Crystal, Case, Method, Remark, Bond dissociation energy at 0 K [eV]
gas-phase Fe(CO)(NO) fragmentation yielding Fe(NO) and CO, -, r2SCAN-D4//ωB97X-D3(BJ), not checked against measurements; a ground state's spin is unsure, 2.03
the gas-phase dissociation Sn(OH)(acac) → Sn(OH) + acac, acac: acetylacetonato, PBE0-D3(BJ)//ωB97X-D3(BJ), not checked against measurements, 3.84
gas-phase dissociation BH2(NMe2) → BH2 + NMe2, -, PBE0-D3(BJ)//ωB97X-D3(BJ), not checked against measurements, 5.51
the gas-phase dissociation WF5(NH2) → WF4(NH2) + F, -, PBE0-D3(BJ)//ωB97X-D3(BJ), not checked against measurements, 4.30
AsHBr → AsBr + H (gas phase), -, r2SCAN-D4//ωB97X-D3(BJ), not checked against measurements, 2.73
SiCl2Br → SiCl2 + Br (gas phase), -, r2SCAN-D4//ωB97X-D3(BJ), not checked against measurements, 2.48
SF5Cl → SF5 + Cl (gas phase), -, CCSD(T)//ωB97X-D3(BJ), not checked against measurements, 2.53
fragmentation of PbBr into lead and bromine atoms in the vapor phase, -, ωB97M-V//ωB97X-D3(BJ), not checked against measurements; an atom's spin-orbit lowering may be too small, 2.76
WClBr4 → WClBr3 + Br (gas phase), -, B2GP-PLYP-D3(BJ)//ωB97X-D3(BJ), not checked against measurements, 2.28
gas-phase dissociation 4-FC6H4NH2 → C6H4F (SMILES Fc1cc[c]cc1) + NH2, parent molecule: 4-fluoroaniline, CCSD(T)//ωB97X-D3(BJ), not checked against measurements, 4.39
gas-phase dissociation BH2Me → BH2 + CH3, -, r2SCAN-D4//ωB97X-D3(BJ), not checked against measurements, 4.21
the gas-phase dissociation CF3COMe → CF3C(O)CH2 + H, "parent molecule: 1,1,1-trifluoroacetone", r2SCAN-D4//ωB97X-D3(BJ), not checked against measurements, 3.83
fragmentation of HfCl into hafnium and chlorine atoms in the vapor phase, -, B2GP-PLYP-D3(BJ)//ωB97X-D3(BJ), not checked against measurements; spin-contaminated; an atom's spin-orbit lowering may be too small, 5.08
gas-phase dissociation CH2NHMe → NHMe + CH2, parent molecule: methylaminomethyl radical, CCSD(T)//ωB97X-D3(BJ), not checked against measurements, 4.19
the gas-phase dissociation AlH3(OMe2) → AlH2(OMe2) + H, -, PBE0-D3(BJ)//ωB97X-D3(BJ), not checked against measurements, 3.52
gas-phase WCl(NH2) fragmentation yielding WCl and NH2, -, PBE0-D3(BJ)//ωB97X-D3(BJ), not checked against measurements; a ground state's spin is unsure, 4.12
the gas-phase dissociation HCOCl → ClCO + H, -, ωB97M-V//ωB97X-D3(BJ), not checked against measurements, 3.87
the gas-phase dissociation HfCl3(StBu) → HfCl2(StBu) + Cl, -, PBE0-D3(BJ)//ωB97X-D3(BJ), not checked against measurements, 5.26
gas-phase dissociation SiMe2F(NHSiMe3) → SiMe2F + NHSiMe3, -, ωB97M-V//ωB97X-D3(BJ), not checked against measurements, 5.22
gas-phase dissociation nBu → 1-C4H8 + H, parent molecule: butyl radical, PBE0-D3(BJ)//ωB97X-D3(BJ), not checked against measurements, 1.50
gas-phase dissociation ScEtCl2 → ScCl2 + C2H5, -, CCSD(T)//ωB97X-D3(BJ), not checked against measurements, 3.24
gas-phase dissociation InF3(OMe2) → InF3 + Me2O, -, B2GP-PLYP-D3(BJ)//ωB97X-D3(BJ), not checked against measurements, 1.25
gas-phase dissociation Ni(CO)2(SMe2) → Ni(CO)(SMe2) + CO, -, ωB97M-V//ωB97X-D3(BJ), not checked against measurements, 1.30
SiH2ClI → SiH2I + Cl (gas phase), -, ωB97M-V//ωB97X-D3(BJ), not checked against measurements, 4.64